DFT results

We ran ωB97M-V//ωB97X-D3(BJ) on the gas-phase ligand exchange Co(Me-amd)2 + Al(CH3)3 → Co(Me-amd)(CH3) + Al(Me-amd)(CH3)2 (Me-amd: N,N'-dimethylacetamidinate) (remark: not checked against measurements) and found that its enthalpy of reaction at 298 K is -31.7 kJ/mol, its ΔG_rxn (100 °C, 1 bar) is -36.6 kJ/mol, its ΔG_rxn (200 °C, 1 bar) is -38.3 kJ/mol, its ΔG_rxn (300 °C, 1 bar) is -40.2 kJ/mol and its ΔG_rxn (400 °C, 1 bar) is -42.0 kJ/mol.
We ran PBE0-D3(BJ)//ωB97X-D3(BJ) on the gas-phase abstraction Co(Me-amd)2 + H → Co(CH3NC(CH3)NCH2)(Me-amd) + H2 (Me-amd: N,N'-dimethylacetamidinate) (remark: the same calculation in ωB97M-V missed its lab check on transition metals' reaction enthalpies; spin-contaminated) and found that its enthalpy of reaction at 298 K is -72.7 kJ/mol.
We ran PBE0-D3(BJ)//ωB97X-D3(BJ) on MoO₂I₂ + BCl₃ → MoO₂ClI + BCl₂I (gas-phase ligand exchange) (remark: not checked against measurements) and found that its enthalpy of reaction at 298 K is 29.5 kJ/mol.
When TaF₅ + In(CH₃)₃ → Ta(CH₃)F₄ + In(CH₃)₂F (gas-phase ligand exchange) is calculated with PW6B95-D3(BJ)//ωB97X-D3(BJ) (remark: not checked against measurements), the enthalpy of reaction at 298 K is 40.9 kJ/mol.
When the protolytic elimination of CH₃OH from SiH(OCH₃)₃ + H₂ to form SiH₂(OCH₃)₂ in the gas phase is calculated with PBE0-D3(BJ)//ωB97X-D3(BJ), the enthalpy of reaction at 298 K is 103.7 kJ/mol.
When the abstraction B(CH₃)₃(g) + CH₃(g) → B(CH₂)(CH₃)₂(g) + CH₄(g) is calculated with PBE0-D3(BJ)//ωB97X-D3(BJ), the enthalpy of reaction at 298 K is -36.7 kJ/mol.
We ran PW6B95-D3(BJ)//ωB97X-D3(BJ) on the gas-phase ligand exchange SiBr4 + In(CH3)3 → SiBr3CH3 + In(CH3)2Br (remark: not checked against measurements) and found that its enthalpy of reaction at 298 K is -117.5 kJ/mol.
When the gas-phase abstraction Rh(EtCp)(CO)2 + Br → Rh(cyclo[C(CHCH3)CHCHCHCH])(CO)2 + HBr is calculated with PBE0-D3(BJ)//ωB97X-D3(BJ) (remark: the same calculation in ωB97M-V missed its lab check on transition metals' reaction enthalpies), the enthalpy of reaction at 298 K is -7.4 kJ/mol.